Computed values

crystal, symmetry, method, result
Ir4Rh2NiAl7, C2/m, DFT (PBEsol), volume per atom 13.1 Å³ per atom
Ni2KS2, I4/mmm, PET-OMat-S (machine-learned potential), E_form -0.59 eV atom⁻¹